Ni2PdCu9 (space group P4/mmm) by r²SCAN -> interband contribution to ε2 at 3 eV 9.1, interband contribution to ε2 at 5 eV 6.6
CaPd2Ga2 (space group P4/nmm) by r²SCAN -> interband contribution to ε2 at 3 eV 5.0, interband contribution to ε2 at 5 eV 5.7